compound	space group	case	experimental value	theory	remark	bulk modulus [GPa]
monoclinic Y4PdAuPb2	Pm	superlattice period 1 + 1	-	PET-OMAD-S (machine-learned potential)	-	69
rhombohedral CsRbBr2Cl4	R-3m	superlattice period 1 + 1	-	SevenNet-l3i5 (machine-learned potential)	-	9
TaZrInGa	P4mm	-	-	PET-OMAD-S (machine-learned potential)	-	126
tetragonal Nb2CrIr	P4/mmm	-	-	MACE-MPA-0 (machine-learned potential)	-	234
hexagonal Rh6FeIr	P-6m2	superlattice period 1 + 1	-	MACE-MPA-0 (machine-learned potential)	-	261
tetragonal Ta4MoWFe2	P4/mmm	superlattice period 1 + 1	-	EAM (force field)	-	185
monoclinic Nb2Co2SiGe	P2_1/m	superlattice period 2 + 2	-	MACE-MPA-0 (machine-learned potential)	-	228
monoclinic Na4SiGeO6	Cm	superlattice period 1 + 1	-	MACE-MPA-0 (machine-learned potential)	-	58
Zr4MnFe3	P4/mmm	-	-	MACE-MPA-0 (machine-learned potential)	-	127
hexagonal SrCuP	P-6m2	-	-	PET-OMat-S (machine-learned potential)	-	63
trigonal SiGeS4	P-3m1	superlattice period 1 + 1	-	PET-OMAD-S+D3(BJ) (machine-learned potential)	-	55
monoclinic WBC	P2/c	superlattice period 2 + 2	-	GGA-PBEsol	-	360
tetragonal BaSrZn2Si2	P4mm	-	-	PET-OMAD-S (machine-learned potential)	-	41
monoclinic In4HgSeTeS	Pm	superlattice period 2 + 2	-	PET-MAD-S 1.6 (machine-learned potential)	-	38
tetragonal Mn2Fe4SiGe	P4/mmm	superlattice period 1 + 1	-	PET-OMat-S (machine-learned potential)	-	164
tetragonal Yb2PdPtSb2	P-4m2	superlattice period 1 + 1	-	GGA-PBEsol	-	91
tetragonal FeMoCoPt	P4/nmm	superlattice period 1 + 1	-	PET-OMat-S (machine-learned potential)	-	190
AlAg	P-6m2	3 + 3 superlattice	-	LDA	-	107
orthorhombic HfNbSi	Ima2	-	-	PET-MAD-S 1.6 (machine-learned potential)	-	148
VPdIr2Pt2	Cm	2 + 2 superlattice	-	MACE-MPA-0 (machine-learned potential)	-	263
trigonal Mg2Y3Zn	P-3m1	-	-	SevenNet-l3i5 (machine-learned potential)	-	45
monoclinic Hg2ZnCdS4	Pm	superlattice period 2 + 2	-	Stillinger-Weber (force field)	-	70
BSi2As	I-42d	-	-	PET-MAD-S 1.6 (machine-learned potential)	-	107
hexagonal AgPtB	P-6m2	superlattice period 2 + 2	-	PET-OMat-S (machine-learned potential)	-	154
trigonal Cd2SeS	P3m1	superlattice period 1 + 1	-	r²SCAN	-	56
ZrMnCoPb	F-43m	-	-	PET-OMat-S (machine-learned potential)	not the ground state	153
HfZrTi2Ge8	Pmm2	1 + 1 superlattice	-	PET-MAD-S 1.6 (machine-learned potential)	-	105
Zr4CoIr	I422	-	-	PET-OMat-S (machine-learned potential)	-	132
HfBiSb	P4/nmm	1 + 1 superlattice	-	vdW-DF	-	70
tetragonal Fe2CuCo2NiCd2	P-4m2	-	-	SevenNet-l3i5 (machine-learned potential)	doubtful: it relaxed to a cell whose proportions differ from the given one's by over 8%	131
ZrTaV4	Pmma	2 + 2 superlattice	-	PET-MAD-S 1.6 (machine-learned potential)	-	137
2H-Au	-	-	Au (Fm-3m): bulk modulus 166 GPa (298 K)	LDA	-	174